Computed values

| Compound | System | Theory | Remark | Activation energy (E_a) relative to the adsorbed reactant state [eV] |
|---|---|---|---|---|
| reaction Ir(MeCp)(cod)* → Ir(cyclo[C(CH2)CHCHCHCH])(cod)* + H* on Ir(111) precovered with 5.0 O per nm² | 1.61 nm² cell, cod: 1,5-cyclooctadiene | RPBE//rev-vdW-DF2 | the reactant is unbound in this method, so this means little | 0.96 |